Computed values

α-quartz silicon dioxide [P3<sub>2</sub>21, trigonal], magnesium–carbon complex (Mg<sub>Si</sub>–C<sub>Si</sub>), in its lowest form at each charge
functional: DFT (r2SCAN)
remark: not checked against measurements
transition level above valence band (0/-1): 1.46 eV